Relaxed structures from a DFT study of Al on C's site next to Al on C's site in C (Fd-3m)

They can include metastable forms and reference structures, such as a clean host or a free molecule. Learned potentials proposed many of the starting structures, and made any amorphous part.

A periodic cell (Al2C254, charge +1, net moment 1 μB), relaxed in r2SCAN:
256
Lattice="-7.1201 7.1201 7.1201 7.1201 -7.1201 7.1201 7.1201 7.1201 -7.1201" pbc="T T T"
C 6.228 6.224 -6.223
C 7.124 5.336 -5.336
C 5.339 7.12 -5.336
C 4.45 6.23 -4.45
C 7.119 3.56 -3.56
C 5.341 5.339 -3.564
C 3.564 7.125 -3.562
C 2.679 2.677 -2.671
C 4.451 4.447 -2.678
C 8.001 4.454 -2.668
C 2.678 6.239 -2.675
C 6.229 6.23 -2.676
C 4.451 8.011 -2.675
C 2.67 9.789 -2.671
C 9.749 2.692 -2.632
C 3.563 1.781 -1.781
C 7.113 1.781 -1.779
C 1.796 3.578 -1.78
C 5.34 3.555 -1.788
C 8.87 3.568 -1.757
C 3.564 5.335 -1.794
C 7.115 5.34 -1.786
C 5.339 7.116 -1.791
C 3.559 8.899 -1.786
C 1.783 10.676 -1.778
C 10.61 1.783 -1.737
C 2.676 0.892 -0.885
C 6.225 0.892 -0.891
C 9.751 0.891 -0.857
C 0.925 2.7 -0.853
C 4.45 2.669 -0.892
C 7.991 2.671 -0.877
C 6.226 4.439 -0.902
C 2.677 4.454 -0.892
C 0.891 6.24 -0.889
C 4.448 6.212 -0.915
C 2.666 8.005 -0.903
C 6.231 8.006 -0.904
C 4.45 9.788 -0.897
C 0.005 -0.006 0.012
C 3.562 -0.002 0.003
C 7.115 0.006 -0.001
C 10.661 0 0.018
C 1.795 1.784 0.016
C 5.337 1.779 -0.001
C 8.877 1.781 0.019
C -0.001 3.579 0.019
C 3.562 3.558 -0.001
C 7.11 3.555 0.001
C 1.777 5.339 -0.003
C 5.339 5.319 -0.025
C 3.555 7.089 -0.041
C 7.124 7.113 -0.021
C 1.772 8.897 -0.011
C 5.337 8.893 -0.023
C 0.004 10.676 0.004
C 3.568 10.669 0.005
C 6.228 6.195 0.849
C 4.426 7.961 0.832
C 2.675 -0.895 0.895
C 6.23 -0.88 0.887
C 9.783 -0.89 0.899
C 0.895 0.892 0.897
C 4.45 0.891 0.891
C 7.999 0.894 0.9
C 11.562 0.89 0.9
C -0.891 2.678 0.901
C 2.677 2.671 0.898
C 6.224 2.668 0.891
C 9.784 2.671 0.896
C 4.449 4.444 0.883
C 8.009 4.442 0.885
C 0.889 4.455 0.898
C -0.894 6.242 0.901
C 2.662 6.22 0.88
C 0.881 8.008 0.886
C -0.889 9.79 0.892
C 2.675 9.765 0.889
C 0.899 11.564 0.896
C 5.338 7.073 1.706
C 3.507 8.781 1.691
C 3.568 -1.785 1.792
C 10.68 -1.78 1.782
C 7.14 -1.748 1.771
C 1.783 -0.002 1.784
C 5.339 0.005 1.781
C 8.899 0.009 1.784
C -0.001 1.781 1.784
C 3.562 1.78 1.783
C 7.113 1.781 1.784
C 10.676 1.783 1.785
C -1.784 3.563 1.785
C 1.779 3.559 1.782
C 5.336 3.555 1.777
C 8.899 3.558 1.781
C -0.01 5.339 1.785
C 3.553 5.332 1.772
C 7.12 5.321 1.761
C -1.781 7.128 1.786
C 1.75 7.097 1.772
C -0.001 8.901 1.78
C -1.779 10.677 1.783
C 1.795 10.669 1.792
C 6.271 7.961 2.458
C 8.045 6.193 2.64
C 2.629 7.973 2.649
C 2.675 -2.669 2.695
C 9.794 -2.665 2.669
C 6.255 -2.629 2.663
C 0.887 -0.886 2.673
C 4.45 -0.883 2.673
C 8.019 -0.873 2.672
C -0.891 0.891 2.671
C 2.67 0.891 2.671
C 6.227 0.894 2.672
C 9.79 0.895 2.672
C -2.671 2.67 2.672
C 0.888 2.669 2.671
C 4.449 2.668 2.67
C 8.008 2.669 2.671
C -0.896 4.449 2.672
C 2.664 4.444 2.669
C 6.229 4.439 2.662
C -2.67 6.232 2.671
C 0.871 6.218 2.669
C 4.441 6.221 2.659
C -0.893 8.013 2.672
C -2.669 9.79 2.67
C 0.89 9.789 2.671
C -0.889 11.568 2.67
Al 4.676 9.522 2.939
C 5.327 5.322 3.547
C 7.183 7.052 3.486
C 7.159 -3.492 3.562
C 1.772 -1.769 3.563
C 5.336 -1.758 3.567
C 8.917 -1.759 3.559
C -0.002 0.002 3.557
C 3.559 0.006 3.562
C 7.12 0.01 3.561
C -1.781 1.78 3.558
C 1.779 1.78 3.558
C 5.339 1.782 3.56
C 8.899 1.782 3.56
C -3.558 3.557 3.56
C -0.007 3.556 3.559
C 3.556 3.555 3.557
C 7.119 3.556 3.559
C -1.783 5.341 3.561
C 1.757 5.322 3.559
C -3.557 7.121 3.559
C -0.007 7.119 3.559
C 3.49 7.077 3.557
C -1.78 8.901 3.559
C 1.77 8.902 3.559
C -3.556 10.682 3.555
C 3.508 -3.473 3.679
C 8.04 -2.631 4.449
C 0.889 0.892 4.445
C 4.451 0.895 4.449
C 8.009 0.895 4.448
C -0.893 2.668 4.446
C 2.67 2.668 4.445
C 6.229 2.669 4.449
C -2.67 4.449 4.449
C 0.879 4.441 4.446
C 8.015 4.443 4.448
C -4.444 6.225 4.448
C -0.895 6.231 4.448
C 2.631 6.197 4.449
C 6.222 6.176 4.442
C -2.67 8.011 4.449
C -0.893 9.788 4.447
C 6.271 -4.238 4.499
C 4.425 -2.612 4.499
C 2.666 -0.877 4.455
C 6.231 -0.876 4.454
C 4.442 4.44 4.45
C 0.881 8.009 4.451
C 4.238 7.964 4.496
C 7.124 -1.759 5.347
C 1.779 0.006 5.336
C 5.339 0.011 5.344
C 8.899 0.004 5.334
C 0 1.779 5.33
C 3.564 1.782 5.335
C 7.118 1.783 5.338
C -1.781 3.559 5.335
C 1.779 3.556 5.331
C 5.339 3.556 5.34
C -3.558 5.337 5.342
C -0.005 5.341 5.334
C 3.541 5.322 5.34
C 7.125 5.328 5.346
C -5.33 7.115 5.345
C -1.782 7.122 5.338
C 1.761 7.115 5.345
C 7.183 -5.266 5.408
C 5.338 -3.486 5.387
C 3.555 -1.739 5.371
C 5.267 7.056 5.404
C 4.441 -4.439 6.24
C 2.662 -2.66 6.24
C 0.891 -0.891 6.22
C 4.448 -0.865 6.248
C 2.678 0.895 6.221
C 6.229 0.896 6.23
C 0.899 2.668 6.212
C 4.45 2.67 6.23
C 8.007 2.667 6.226
C -4.445 4.445 6.235
C 2.663 4.442 6.23
C 6.228 4.443 6.236
C -0.89 4.453 6.22
C -6.23 6.229 6.231
C -2.67 6.233 6.227
C 0.879 6.229 6.231
C 6.222 -6.222 6.284
C 6.228 -2.629 6.265
C 4.419 6.194 6.266
C 5.327 -5.327 7.138
C 3.553 -3.552 7.129
C 1.777 -1.777 7.121
C 5.339 -1.755 7.141
C 3.564 0.014 7.125
C 7.115 0.006 7.121
C 1.797 1.781 7.098
C 5.341 1.784 7.121
C 0.02 3.569 7.087
C 3.56 3.558 7.12
C -5.335 5.335 7.125
C 1.779 5.342 7.118
C 5.336 5.324 7.136
C -1.776 5.353 7.107
C 4.449 -2.663 8.017
C 2.677 -0.888 8.006
C 0.92 0.891 7.971
C 4.451 0.898 8.014
C -0.865 2.677 7.969
C 2.674 2.671 8.005
C -2.657 4.447 8.013
C 4.449 4.442 8.018
C 0.894 4.456 8.004
C 0.039 1.778 8.832
C -1.659 3.652 8.807
C 3.562 -1.779 8.902
C 1.796 0 8.883
C 3.564 1.785 8.898
C 1.785 3.566 8.894
C 2.677 -2.678 9.789
C 2.679 0.891 9.783
C 0.894 2.678 9.782
C 1.795 -1.796 10.676
C 1.796 1.792 10.668
Al -1.149 1.155 11.306
C 0.942 0.897 11.563

A periodic cell (Al2C254, charge +1, net moment 1 μB), relaxed in HSE06:
256
Lattice="-7.0907 7.0907 7.0907 7.0907 -7.0907 7.0907 7.0907 7.0907 -7.0907" pbc="T T T"
C 6.201 6.199 -6.198
C 7.092 5.315 -5.315
C 5.317 7.091 -5.315
C 6.203 4.431 -4.431
C 4.432 6.206 -4.431
C 3.55 3.548 -3.549
C 5.318 5.318 -3.548
C 3.551 7.098 -3.545
C 2.669 2.666 -2.659
C 4.433 4.43 -2.664
C 7.966 4.435 -2.659
C 2.67 6.216 -2.662
C 6.202 6.206 -2.663
C 4.433 7.98 -2.66
C 2.66 9.75 -2.657
C 9.709 2.662 -2.634
C 3.549 1.773 -1.773
C 7.081 1.771 -1.772
C 5.317 3.54 -1.779
C 1.791 3.564 -1.772
C 8.831 3.554 -1.753
C 3.55 5.317 -1.782
C 7.085 5.318 -1.777
C 5.317 7.09 -1.779
C 3.545 8.864 -1.773
C 1.776 10.632 -1.768
C 10.568 1.771 -1.731
C 2.666 0.888 -0.881
C 6.199 0.888 -0.887
C 9.71 0.886 -0.855
C 4.432 2.658 -0.887
C 7.96 2.657 -0.877
C 2.667 4.437 -0.886
C 6.2 4.422 -0.897
C 0.887 6.214 -0.885
C 4.431 6.192 -0.904
C 2.655 7.975 -0.894
C 0.924 2.69 -0.849
C 0.005 -0.005 0.01
C 3.548 -0.002 0.003
C 7.086 0.006 0
C 10.618 0 0.017
C 1.789 1.776 0.016
C 5.315 1.772 0
C 8.841 1.773 0.018
C 3.547 3.544 0
C 7.081 3.541 0
C 0 3.562 0.017
C 1.77 5.316 -0.002
C 5.316 5.299 -0.022
C 3.537 7.068 -0.029
C 1.761 8.861 -0.007
C 0.001 10.632 0.003
C 6.203 6.171 0.848
C 4.41 7.939 0.847
C 2.663 -0.891 0.891
C 6.209 -0.874 0.883
C 9.745 -0.885 0.895
C 0.891 0.889 0.893
C 4.432 0.887 0.888
C 7.967 0.891 0.896
C 11.515 0.887 0.895
C -0.887 2.666 0.895
C 2.666 2.66 0.895
C 6.199 2.657 0.887
C 9.745 2.659 0.891
C 0.885 4.436 0.895
C 4.431 4.426 0.881
C 7.977 4.423 0.88
C -0.892 6.213 0.896
C 2.649 6.194 0.88
C 0.873 7.972 0.883
C -0.888 9.749 0.888
C 2.656 9.726 0.891
C 0.89 11.518 0.891
C 5.314 7.046 1.703
C 3.455 8.744 1.722
C 3.556 -1.777 1.78
C 10.637 -1.772 1.775
C 7.122 -1.732 1.768
C 1.775 -0.002 1.775
C 5.319 0.005 1.772
C 8.868 0.014 1.778
C -0.001 1.773 1.776
C 3.548 1.772 1.776
C 7.085 1.774 1.777
C 10.634 1.777 1.778
C -1.778 3.547 1.778
C 1.771 3.543 1.775
C 5.315 3.54 1.77
C 8.863 3.543 1.774
C -0.014 5.313 1.778
C 3.537 5.309 1.766
C 7.091 5.3 1.755
C -1.775 7.096 1.777
C 1.731 7.058 1.768
C -0.006 8.861 1.772
C -1.773 10.633 1.776
C 1.776 10.624 1.78
C 6.254 -2.6 2.637
C 2.6 7.926 2.637
C 2.659 -2.66 2.669
C 9.756 -2.653 2.659
C 0.882 -0.883 2.659
C 4.434 -0.88 2.66
C 7.995 -0.862 2.658
C -0.888 0.887 2.66
C 2.659 0.887 2.659
C 6.203 0.891 2.661
C 9.753 0.894 2.661
C -2.659 2.659 2.661
C 0.884 2.658 2.66
C 4.432 2.657 2.659
C 7.976 2.659 2.66
C -0.895 4.428 2.661
C 2.652 4.425 2.659
C 6.204 4.422 2.652
C -2.659 6.204 2.66
C 0.861 6.186 2.658
C 4.421 6.195 2.65
C -0.892 7.978 2.661
C -2.658 9.749 2.659
C 0.879 9.747 2.66
C 7.139 -3.471 3.543
C 1.759 -1.76 3.55
C 5.326 -1.751 3.542
C 8.885 -1.748 3.545
C -0.003 0.002 3.544
C 3.546 0.005 3.545
C 7.095 0.011 3.545
C -1.774 1.773 3.546
C 1.772 1.772 3.543
C 5.318 1.774 3.545
C 8.864 1.776 3.547
C -3.543 3.542 3.547
C -0.008 3.539 3.546
C 3.542 3.54 3.542
C 7.091 3.542 3.545
C -1.777 5.317 3.547
C 1.747 5.296 3.545
C 5.305 5.3 3.533
C 3.471 7.042 3.543
C -3.542 7.09 3.545
C -0.012 7.086 3.545
C -1.775 8.863 3.545
C 1.75 8.854 3.542
C -0.005 10.635 3.545
C 3.445 -3.446 3.671
C 8.012 -2.618 4.431
C 2.655 -0.876 4.432
C 6.208 -0.872 4.434
C 0.884 0.888 4.428
C 4.433 0.89 4.429
C 7.977 0.892 4.431
C -0.89 2.657 4.43
C 2.66 2.657 4.426
C 6.203 2.658 4.431
C -2.66 4.43 4.433
C 0.874 4.42 4.429
C 4.424 4.421 4.432
C 7.982 4.424 4.431
C -4.425 6.198 4.431
C -0.893 6.204 4.431
C 2.617 6.169 4.431
C 6.196 6.153 4.424
C -2.659 7.977 4.431
C 0.872 7.972 4.434
C -0.891 9.748 4.429
C 6.258 -4.221 4.478
C 4.428 -2.619 4.457
C 4.22 7.922 4.478
C 7.097 -1.753 5.323
C 3.536 -1.741 5.338
C 1.772 0.005 5.314
C 5.319 0.009 5.319
C 8.864 0.006 5.314
C 0 1.773 5.312
C 3.55 1.774 5.311
C 7.089 1.775 5.317
C -1.774 3.545 5.318
C 1.773 3.54 5.309
C 5.317 3.541 5.318
C -3.542 5.314 5.323
C -0.006 5.317 5.314
C 3.526 5.299 5.319
C 7.096 5.307 5.323
C -5.307 7.085 5.323
C -1.776 7.092 5.317
C 1.752 7.084 5.323
C 7.158 -5.244 5.382
C 5.319 -3.478 5.36
C 5.243 7.023 5.382
C 4.423 -4.424 6.209
C 2.653 -2.653 6.208
C 6.204 -2.62 6.236
C 0.887 -0.888 6.195
C 4.434 -0.869 6.214
C -0.886 0.885 6.197
C 2.668 0.89 6.194
C 6.202 0.891 6.204
C -2.659 2.658 6.205
C 0.898 2.659 6.187
C 4.432 2.658 6.203
C 7.973 2.656 6.202
C -4.426 4.425 6.214
C -0.885 4.435 6.197
C 2.653 4.423 6.205
C 6.202 4.424 6.21
C -6.204 6.203 6.206
C -2.657 6.208 6.202
C 0.876 6.203 6.206
C 4.4 6.166 6.242
C 6.196 -6.197 6.254
C 5.305 -5.306 7.107
C 3.539 -3.54 7.096
C 1.77 -1.771 7.09
C 5.317 -1.751 7.109
C 0.004 -0.005 7.073
C 3.549 0.009 7.091
C 7.084 0.004 7.091
C -1.774 1.774 7.083
C 1.791 1.774 7.069
C 5.318 1.775 7.09
C -3.535 3.534 7.107
C 3.546 3.543 7.09
C 0.022 3.553 7.062
C -5.314 5.313 7.096
C -1.771 5.329 7.084
C 1.774 5.32 7.089
C 5.314 5.301 7.107
C 0.919 0.887 7.938
C -0.849 2.679 7.938
C 4.431 -2.655 7.981
C 2.667 -0.887 7.971
C 4.433 0.891 7.978
C 2.664 2.659 7.972
C -2.636 4.434 7.982
C 0.896 4.441 7.97
C 4.43 4.424 7.985
C 1.79 -0.001 8.845
C 0.044 1.776 8.794
C -1.655 3.635 8.813
C 3.547 -1.773 8.864
C 3.55 1.775 8.86
C 1.781 3.553 8.857
C -0.836 0.835 9.54
C 2.667 -2.667 9.749
C 0.923 -0.924 9.719
C 2.668 0.886 9.743
C 0.895 2.669 9.741
Al -2.385 2.384 9.975
C 1.788 -1.789 10.633
C 0.063 -0.064 10.564
C 1.79 1.785 10.623
Al -1.15 1.149 11.265
C 0.937 0.894 11.515

A periodic cell (Al2C254), relaxed in HSE06:
256
Lattice="-7.0907 7.0907 7.0907 7.0907 -7.0907 7.0907 7.0907 7.0907 -7.0907" pbc="T T T"
C 6.203 6.199 -6.199
C 7.094 5.315 -5.315
C 5.317 7.091 -5.315
C 6.204 4.43 -4.431
C 4.433 6.205 -4.431
C 7.088 3.545 -3.545
C 5.319 5.317 -3.549
C 3.551 7.098 -3.546
C 2.667 2.665 -2.659
C 4.433 4.428 -2.666
C 7.966 4.435 -2.655
C 2.669 6.215 -2.663
C 6.203 6.205 -2.664
C 4.433 7.979 -2.662
C 2.66 9.75 -2.658
C 9.698 2.683 -2.613
C 3.548 1.773 -1.773
C 7.081 1.772 -1.77
C 5.317 3.539 -1.78
C 1.79 3.563 -1.772
C 3.55 5.314 -1.785
C 7.085 5.317 -1.778
C 5.318 7.088 -1.782
C 3.545 8.863 -1.775
C 1.775 10.633 -1.769
C 10.562 1.775 -1.727
C 8.826 3.549 -1.743
C 2.664 0.888 -0.881
C 6.199 0.887 -0.887
C 9.709 0.888 -0.852
C 0.921 2.687 -0.851
C 4.432 2.657 -0.887
C 7.954 2.66 -0.869
C 2.667 4.436 -0.887
C 6.199 4.421 -0.897
C 0.887 6.214 -0.885
C 4.43 6.187 -0.909
C 2.655 7.973 -0.897
C 0.004 -0.004 0.008
C 3.548 -0.004 0.003
C 7.085 0.005 0.001
C 10.618 0 0.017
C 1.787 1.776 0.015
C 5.314 1.771 0.001
C 8.838 1.774 0.021
C 3.547 3.543 -0.001
C 7.078 3.54 0.004
C 0 3.563 0.017
C 1.77 5.316 -0.002
C 5.317 5.297 -0.024
C 3.541 7.061 -0.037
C 1.763 8.862 -0.009
C 0.003 10.633 0.003
C 6.202 6.17 0.846
C 4.407 7.931 0.835
C 6.208 -0.876 0.883
C 9.745 -0.885 0.894
C 0.891 0.888 0.892
C 4.431 0.886 0.888
C 7.966 0.891 0.897
C 11.515 0.887 0.895
C -0.887 2.665 0.895
C 2.666 2.659 0.894
C 6.197 2.657 0.89
C 9.744 2.66 0.892
C 0.885 4.436 0.894
C 4.43 4.426 0.881
C 7.976 4.424 0.882
C -0.891 6.215 0.897
C 2.65 6.194 0.878
C 0.875 7.973 0.883
C -0.886 9.75 0.888
C 2.66 9.722 0.888
C 0.894 11.516 0.893
C 5.316 7.045 1.699
C 3.472 8.73 1.7
C 10.637 -1.772 1.775
C 7.12 -1.735 1.769
C 1.775 -0.004 1.776
C 5.318 0.002 1.773
C 8.867 0.013 1.778
C -0.001 1.773 1.776
C 3.548 1.771 1.776
C 7.083 1.773 1.779
C 10.634 1.777 1.778
C -1.777 3.547 1.778
C 1.771 3.543 1.775
C 5.313 3.54 1.771
C 8.862 3.543 1.775
C -0.013 5.314 1.778
C 3.538 5.31 1.766
C 7.09 5.301 1.755
C -1.774 7.098 1.779
C 1.735 7.061 1.769
C -0.003 8.863 1.773
C -1.772 10.633 1.776
C 1.786 10.624 1.785
C 6.25 -2.608 2.635
C 4.422 6.197 2.649
C 2.607 7.931 2.635
C 2.66 -2.661 2.687
C 9.755 -2.654 2.658
C 0.882 -0.883 2.662
C 4.433 -0.885 2.661
C 7.994 -0.863 2.658
C -0.888 0.887 2.66
C 2.66 0.886 2.659
C 6.202 0.889 2.661
C 9.753 0.893 2.661
C -2.659 2.659 2.661
C 0.885 2.657 2.659
C 4.431 2.657 2.659
C 7.975 2.659 2.661
C -0.894 4.428 2.661
C 2.653 4.426 2.658
C 6.203 4.423 2.653
C -2.659 6.205 2.661
C 0.863 6.187 2.658
C -0.89 7.979 2.661
C -2.658 9.75 2.659
C 0.884 9.747 2.661
C 7.136 -3.472 3.544
C 1.763 -1.764 3.547
C 5.319 -1.759 3.547
C 8.884 -1.748 3.544
C -0.002 0.002 3.543
C 3.545 0.002 3.546
C 7.093 0.009 3.546
C -1.773 1.773 3.545
C 1.773 1.771 3.542
C 5.317 1.773 3.545
C 8.863 1.776 3.547
C -3.543 3.542 3.547
C -0.008 3.539 3.545
C 3.543 3.54 3.541
C 7.09 3.543 3.545
C -1.776 5.317 3.547
C 1.748 5.297 3.544
C 5.305 5.303 3.533
C 3.471 7.045 3.544
C -3.543 7.091 3.545
C -0.009 7.088 3.546
C -1.774 8.864 3.545
C 1.758 8.862 3.547
C -3.541 10.638 3.541
C 3.472 -3.472 3.679
C 8.011 -2.619 4.43
C 2.655 -0.876 4.435
C 6.206 -0.875 4.433
C 0.885 0.887 4.427
C 4.433 0.889 4.429
C 7.976 0.891 4.431
C -0.889 2.657 4.429
C 2.662 2.657 4.425
C 6.203 2.658 4.431
C -2.659 4.43 4.432
C 0.875 4.421 4.427
C 4.425 4.423 4.431
C 7.981 4.426 4.43
C -4.426 6.2 4.43
C -0.891 6.205 4.431
C 2.618 6.17 4.43
C 6.195 6.161 4.422
C -2.659 7.978 4.431
C 0.875 7.975 4.433
C -0.89 9.748 4.429
C 6.259 -4.214 4.487
C 4.407 -2.608 4.478
C 4.213 7.922 4.487
C 7.096 -1.753 5.324
C 3.541 -1.735 5.347
C 1.773 0.005 5.313
C 5.318 0.009 5.321
C 8.864 0.005 5.313
C 0.002 1.772 5.309
C 3.551 1.773 5.311
C 7.088 1.775 5.316
C -1.773 3.545 5.316
C 1.776 3.54 5.305
C 5.317 3.543 5.318
C -3.543 5.315 5.322
C -0.006 5.317 5.313
C 3.527 5.301 5.318
C 7.094 5.31 5.322
C -5.311 7.087 5.322
C -1.776 7.092 5.316
C 1.753 7.085 5.324
C 7.149 -5.246 5.377
C 5.316 -3.472 5.364
C 5.245 7.032 5.377
C 6.195 -6.195 6.247
C 4.422 -4.422 6.211
C 2.65 -2.65 6.214
C 6.202 -2.619 6.239
C 0.887 -0.888 6.195
C 4.43 -0.863 6.222
C -0.885 0.885 6.193
C 2.669 0.891 6.194
C 6.203 0.891 6.204
C -2.657 2.657 6.203
C 0.903 2.66 6.182
C 4.433 2.659 6.203
C 7.973 2.656 6.201
C -4.425 4.425 6.213
C -0.883 4.435 6.194
C 2.654 4.424 6.204
C 6.203 4.426 6.209
C -6.204 6.203 6.205
C -2.656 6.208 6.201
C 0.877 6.203 6.206
C 4.403 6.169 6.24
C 5.305 -5.305 7.106
C 3.538 -3.538 7.099
C 1.77 -1.771 7.092
C 5.317 -1.748 7.112
C 0.005 -0.006 7.071
C 3.55 0.013 7.095
C 7.085 0.005 7.091
C -1.771 1.771 7.077
C 1.793 1.774 7.066
C 5.319 1.776 7.091
C -3.534 3.533 7.104
C 0.029 3.549 7.053
C 3.547 3.543 7.09
C -5.313 5.312 7.097
C -1.772 5.327 7.082
C 1.774 5.32 7.089
C 5.314 5.303 7.106
C 0.92 0.888 7.937
C -0.841 2.683 7.926
C 4.43 -2.654 7.983
C 2.667 -0.885 7.973
C 4.433 0.893 7.981
C 2.664 2.66 7.972
C -2.631 4.43 7.979
C 0.896 4.44 7.968
C 4.431 4.424 7.985
C -4.425 6.196 7.984
C 1.79 0 8.846
C 0.045 1.774 8.79
C -1.64 3.618 8.79
C 3.547 -1.772 8.865
C 3.55 1.777 8.861
C 1.78 3.552 8.857
C -3.534 5.304 8.875
C -0.832 0.831 9.532
C 2.666 -2.667 9.75
C 0.921 -0.922 9.721
C 2.667 0.887 9.743
C 0.893 2.669 9.74
Al -2.456 2.455 9.954
C 1.787 -1.788 10.633
C 0.059 -0.059 10.564
C 1.787 1.785 10.623
Al -1.183 1.183 11.226
C 0.929 0.895 11.513
